Task: estimate the HSE06 hybrid DFT result for RaFe2(P2O7)2 in P-1.
Answer: max abs(m) in Fe atomic spheres 4.10 Bohr magnetons